{"compound": "reaction NiCp(NO)(g) + 5 O2(g) → Ni(s) + 5 CO2(g) + 3/2 H2(g) + 1/2 N2(g) + H2O(g)", "method": "optB88-vdW//rev-vdW-DF2", "remark": "this method missed its lab check, putting depositions too far uphill", "electronic reaction energy [eV]": -22.84, "reaction free energy with each gas at 1 bar (200 °C) [eV]": -24.04, "reaction free energy with each gas at 1 bar (300 °C) [eV]": -24.26, "reaction free energy with each gas at 1 bar (400 °C) [eV]": -24.49}
{"compound": "reaction Cu(P(CH3)3)Cp(g) + 1/6 (CH3)3CNH2(g) → Cu(s) + CpH(g) + P(CH3)3(g) + 1/6 CH3CCH(g) + 1/6 HCN(g)", "method": "r2SCAN+rVV10//rev-vdW-DF2", "remark": "this method missed its lab check, putting depositions too far uphill", "electronic reaction energy [eV]": 0.68, "reaction free energy with each gas at 1 bar (200 °C) [eV]": -0.20, "reaction free energy with each gas at 1 bar (300 °C) [eV]": -0.36, "reaction free energy with each gas at 1 bar (400 °C) [eV]": -0.52}
{"compound": "reaction Ni(dmap)2(g) + 9/2 AlH3(N(CH3)3)(g) → NiAl3(s) + 3/2 AlH2(dmap)(g) + 1/2 Hdmap(g) + 9/2 N(CH3)3(g) + 5 H2(g)", "system": "Hdmap: 1-dimethylamino-2-propanol, dmap: 1-dimethylamino-2-propoxide", "method": "rev-vdW-DF2", "remark": "this method missed its lab check, putting depositions too far uphill", "electronic reaction energy [eV]": -3.54, "reaction free energy with each gas at 1 bar (200 °C) [eV]": -7.48, "reaction free energy with each gas at 1 bar (300 °C) [eV]": -8.24, "reaction free energy with each gas at 1 bar (400 °C) [eV]": -9.02}
{"compound": "the reaction Co(iPr-dad)2(g) + 8 SiH2Cl2(g) → CoSi2(s) + 6 SiCl2(g) + 6 C2H2(g) + 4 HCN(g) + 14 H2(g) + 4 HCl(g)", "system": "iPr-dad: 1,4-diisopropyl-1,4-diazabutadiene", "method": "r2SCAN+rVV10//rev-vdW-DF2", "remark": "this method missed its lab check, putting depositions too far uphill", "electronic reaction energy [eV]": 38.14, "reaction free energy with each gas at 1 bar (200 °C) [eV]": 17.87, "reaction free energy with each gas at 1 bar (300 °C) [eV]": 14.31, "reaction free energy with each gas at 1 bar (400 °C) [eV]": 10.73}
{"compound": "the reaction 5 Ti(N(CH3)2)4(g) + 3 SiCl4(g) → Ti5Si3(s) + 20 CH3NCH2(g) + 4 H2(g) + 12 HCl(g)", "method": "optB88-vdW//rev-vdW-DF2", "remark": "this method missed its lab check, putting depositions too far uphill", "electronic reaction energy [eV]": 37.17, "reaction free energy with each gas at 1 bar (200 °C) [eV]": 14.51, "reaction free energy with each gas at 1 bar (300 °C) [eV]": 10.49, "reaction free energy with each gas at 1 bar (400 °C) [eV]": 6.44}
{"compound": "reaction Ti(N(CH3)2)3Cp(g) + 2 H2(g) + 2 SiH4(g) → TiSi2(s) + 3 HCN(g) + 8 CH4(g)", "method": "rev-vdW-DF2", "remark": "this method missed its lab check, putting depositions too far uphill", "electronic reaction energy [eV]": -1.81, "reaction free energy with each gas at 1 bar (200 °C) [eV]": -5.82, "reaction free energy with each gas at 1 bar (300 °C) [eV]": -6.71, "reaction free energy with each gas at 1 bar (400 °C) [eV]": -7.58}
{"compound": "reaction Ir(hfac)(CO)2(g) + 5/2 H2(g) + 5 O2(g) → Ir(s) + 7 CO2(g) + 6 HF(g)", "system": "hfac: hexafluoroacetylacetonate", "method": "rev-vdW-DF2", "remark": "this method missed its lab check, putting depositions too far uphill", "electronic reaction energy [eV]": -24.54, "reaction free energy with each gas at 1 bar (200 °C) [eV]": -27.31, "reaction free energy with each gas at 1 bar (300 °C) [eV]": -27.96, "reaction free energy with each gas at 1 bar (400 °C) [eV]": -28.60}
{"compound": "the reaction TaBr5(g) + 9/2 SiH2Cl2(g) → TaSi2(s) + 5/2 SiBr2(g) + 9 HCl(g)", "method": "rev-vdW-DF2", "remark": "this method missed its lab check, putting depositions too far uphill", "electronic reaction energy [eV]": 8.73, "reaction free energy with each gas at 1 bar (200 °C) [eV]": 4.65, "reaction free energy with each gas at 1 bar (300 °C) [eV]": 3.85, "reaction free energy with each gas at 1 bar (400 °C) [eV]": 3.06}
{"compound": "reaction Ru(CH2CHCHCH2)(PhEt)(g) + 4 CH3CH2OH(g) → Ru(s) + 4 CH3CHO(g) + 6 C2H4(g)", "system": "PhEt: ethylbenzene", "method": "RPBE//rev-vdW-DF2", "remark": "this method missed its lab check, putting depositions too far uphill", "electronic reaction energy [eV]": 3.03, "reaction free energy with each gas at 1 bar (200 °C) [eV]": -1.79, "reaction free energy with each gas at 1 bar (300 °C) [eV]": -2.65, "reaction free energy with each gas at 1 bar (400 °C) [eV]": -3.50}
{"compound": "reaction Zr(CH3)2Cp2(g) + 2 SiHCl3(g) + 6 H2(g) → ZrSi2(s) + 6 C2H4(g) + 6 HCl(g)", "method": "r2SCAN+rVV10//rev-vdW-DF2", "remark": "this method missed its lab check, putting depositions too far uphill", "electronic reaction energy [eV]": 6.21, "reaction free energy with each gas at 1 bar (200 °C) [eV]": 3.99, "reaction free energy with each gas at 1 bar (300 °C) [eV]": 3.43, "reaction free energy with each gas at 1 bar (400 °C) [eV]": 2.90}
{"compound": "reaction 6 [AlH(CH3)2]2(g) + 1/2 [ScCl3]2(g) → Al3Sc(s) + 6 Al(CH3)3(g) + 3 Al(CH3)2Cl(g) + 6 H2(g)", "method": "r2SCAN+rVV10//rev-vdW-DF2", "remark": "this method missed its lab check, putting depositions too far uphill", "electronic reaction energy [eV]": 4.35, "reaction free energy with each gas at 1 bar (200 °C) [eV]": -1.80, "reaction free energy with each gas at 1 bar (300 °C) [eV]": -2.97, "reaction free energy with each gas at 1 bar (400 °C) [eV]": -4.15}
{"compound": "reaction Cu(hfac)(vtms)(g) + [AlI3]2(g) + 2 H2(g) → CuAl(s) + Al(hfac)I2(g) + vtms(g) + 4 HI(g)", "system": "hfac: hexafluoroacetylacetonate, vtms: vinyltrimethylsilane, SiC5H12", "method": "RPBE//rev-vdW-DF2", "remark": "this method missed its lab check, putting depositions too far uphill", "electronic reaction energy [eV]": 2.10, "reaction free energy with each gas at 1 bar (200 °C) [eV]": 0.46, "reaction free energy with each gas at 1 bar (300 °C) [eV]": 0.15, "reaction free energy with each gas at 1 bar (400 °C) [eV]": -0.15}
{"compound": "the reaction Co(Me-amd)2(g) + 7/4 SiH(CH3)3(g) → Co(s) + 7/4 Si(CH3)3(N(C(CH3)(NCH3))(CH3))(g) + 1/4 N2(g) + CH4(g)", "system": "Me-amd: N,N'-dimethylacetamidinate", "method": "r2SCAN+rVV10//rev-vdW-DF2", "remark": "this method missed its lab check, putting depositions too far uphill", "electronic reaction energy [eV]": -2.85, "reaction free energy with each gas at 1 bar (200 °C) [eV]": -2.73, "reaction free energy with each gas at 1 bar (300 °C) [eV]": -2.73, "reaction free energy with each gas at 1 bar (400 °C) [eV]": -2.73}
{"compound": "formation of W(s), N2(g) and 6 HCl(g) from WCl6(g) and 2 NH3(g)", "method": "r2SCAN+rVV10//rev-vdW-DF2", "remark": "this method missed its lab check, putting depositions too far uphill", "electronic reaction energy [eV]": 3.14, "reaction free energy with each gas at 1 bar (200 °C) [eV]": -0.14, "reaction free energy with each gas at 1 bar (300 °C) [eV]": -0.69, "reaction free energy with each gas at 1 bar (400 °C) [eV]": -1.25}
{"compound": "reaction Pt(MeCp)(CH3)3(g) + 26 O3(g) → Pt(s) + 9 CO2(g) + 26 O2(g) + 8 H2O(g)", "method": "RPBE//rev-vdW-DF2", "remark": "this method missed its lab check, putting depositions too far uphill", "electronic reaction energy [eV]": -92.43, "reaction free energy with each gas at 1 bar (200 °C) [eV]": -102.75, "reaction free energy with each gas at 1 bar (300 °C) [eV]": -105.00, "reaction free energy with each gas at 1 bar (400 °C) [eV]": -107.20}
{"compound": "reaction Ti(CH3)2Cp2(g) + NH3(g) → TiN(s) + 2 CpH(g) + CH3(g) + CH4(g)", "method": "r2SCAN+rVV10//rev-vdW-DF2", "remark": "this method missed its lab check, putting depositions too far uphill", "electronic reaction energy [eV]": 0.06, "reaction free energy with each gas at 1 bar (200 °C) [eV]": -1.61, "reaction free energy with each gas at 1 bar (300 °C) [eV]": -1.91, "reaction free energy with each gas at 1 bar (400 °C) [eV]": -2.19}
{"compound": "gas-to-solid reaction forming one ZrAl3(s) from ZrBr4(g) and 7 Al(CH3)3(g), with 4 Al(CH3)2Br(g) and 13 CH3(g) as by-products", "method": "RPBE//rev-vdW-DF2", "remark": "this method missed its lab check, putting depositions too far uphill", "electronic reaction energy [eV]": 20.70, "reaction free energy with each gas at 1 bar (200 °C) [eV]": 13.96, "reaction free energy with each gas at 1 bar (300 °C) [eV]": 12.77, "reaction free energy with each gas at 1 bar (400 °C) [eV]": 11.60}
{"compound": "reaction 2 Mo(C6H6)2(g) + 1/2 (CH3)2NNH2(g) → Mo2N(s) + 4 C6H6(g) + CH4(g)", "method": "optB88-vdW//rev-vdW-DF2", "remark": "this method missed its lab check, putting depositions too far uphill", "electronic reaction energy [eV]": -5.19, "reaction free energy with each gas at 1 bar (200 °C) [eV]": -7.14, "reaction free energy with each gas at 1 bar (300 °C) [eV]": -7.53, "reaction free energy with each gas at 1 bar (400 °C) [eV]": -7.91}
{"compound": "reaction Hf(CH3)2Cp2(g) + SiH4(g) → HfSi(s) + 2 CpH(g) + 1/2 C2H4(g) + H2(g) + CH4(g)", "method": "rev-vdW-DF2", "remark": "this method missed its lab check, putting depositions too far uphill", "electronic reaction energy [eV]": 0.40, "reaction free energy with each gas at 1 bar (200 °C) [eV]": -1.15, "reaction free energy with each gas at 1 bar (300 °C) [eV]": -1.47, "reaction free energy with each gas at 1 bar (400 °C) [eV]": -1.79}
{"compound": "reaction Cu(P(CH3)3)(acac)(g) + 2.806 Al(CH3)3(g) → CuAl2(s) + 0.8056 Al(acac)(CH3)2(g) + P(CH3)3(g) + 0.4861 CH2CCHCCH(g) + 7/18 CO(g) + 119/24 CH4(g)", "system": "acac: acetylacetonate", "method": "RPBE//rev-vdW-DF2", "remark": "this method missed its lab check, putting depositions too far uphill", "electronic reaction energy [eV]": -2.35, "reaction free energy with each gas at 1 bar (200 °C) [eV]": -4.06, "reaction free energy with each gas at 1 bar (300 °C) [eV]": -4.40, "reaction free energy with each gas at 1 bar (400 °C) [eV]": -4.73}
{"compound": "reaction 1/2 [RuF5]2(g) + 6 Al(CH3)3(g) → RuAl(s) + 5 Al(CH3)2F(g) + 8 CH3(g)", "method": "optB88-vdW//rev-vdW-DF2", "remark": "this method missed its lab check, putting depositions too far uphill", "electronic reaction energy [eV]": 2.33, "reaction free energy with each gas at 1 bar (200 °C) [eV]": -2.76, "reaction free energy with each gas at 1 bar (300 °C) [eV]": -3.68, "reaction free energy with each gas at 1 bar (400 °C) [eV]": -4.59}
{"compound": "the reaction MoCp2Cl2(g) + 5 O2(g) → Mo(s) + Cl2(g) + 10 CO(g) + 5 H2(g)", "method": "r2SCAN+rVV10//rev-vdW-DF2", "remark": "this method missed its lab check, putting depositions too far uphill", "electronic reaction energy [eV]": -4.37, "reaction free energy with each gas at 1 bar (200 °C) [eV]": -12.89, "reaction free energy with each gas at 1 bar (300 °C) [eV]": -14.38, "reaction free energy with each gas at 1 bar (400 °C) [eV]": -15.87}
{"compound": "the reaction Mo((CH3)3CN)2(N(CH3)2)2(g) + 2 SiH3CH3(g) → MoSi2(s) + 2 (CH3)3CNH2(g) + 2 CH3NCH2(g) + C2H4(g) + 3 H2(g)", "method": "optB88-vdW//rev-vdW-DF2", "remark": "this method missed its lab check, putting depositions too far uphill", "electronic reaction energy [eV]": 1.63, "reaction free energy with each gas at 1 bar (200 °C) [eV]": -1.65, "reaction free energy with each gas at 1 bar (300 °C) [eV]": -2.28, "reaction free energy with each gas at 1 bar (400 °C) [eV]": -2.92}
{"compound": "reaction 13 Al(CH3CH(CH2)CH3)3(g) + 9 Cu(P(CH3)3)Cp(g) → Cu9Al4(s) + 9 Al(CH3CH(CH2)CH3)2Cp(g) + 21 CH3C(CH2)CH3(g) + 9 P(CH3)3(g) + 21/2 H2(g)", "method": "optB88-vdW//rev-vdW-DF2", "remark": "this method missed its lab check, putting depositions too far uphill", "electronic reaction energy [eV]": 6.22, "reaction free energy with each gas at 1 bar (200 °C) [eV]": -15.80, "reaction free energy with each gas at 1 bar (300 °C) [eV]": -19.69, "reaction free energy with each gas at 1 bar (400 °C) [eV]": -23.59}